| Compound | Symmetry | Method | Remark | Reciprocal of the direction-averaged inverse hole effective mass [m_e] |
|---|---|---|---|---|
| B6Sb | R-3m | PBEsol+D3 | - | 0.522 |
| SrCaAuP | Cm | r²SCAN+rVV10 | doubtful | 1.679 |